r2SCAN+rVV10 run on ferroelectric Pca2_1 Hf0.5Zr0.5O2(001) film sandwiched between N-terminated TiN(111) electrodes under short-circuit conditions, 4 cation planes thick, ordered alloy, rock-salt TiN strained to fit the film, abrupt single-domain model, polarization counted from cubic fluorite, polarity named as it started, at the interface that the polarization points away from (remark: not checked against measurements; the film didn't stay uniform, so its phase and any polarization are only the starting ones; an electrode reconstructed; the film reconstructed here) finished: 2D density of Zr(film)···Ti(electrode) close contacts = 6.3 per nm², d_min(Zr_film–Ti_electrode) = 3.31 angstrom, average Zr(film)–Ti(electrode) contact distance = 3.69 angstrom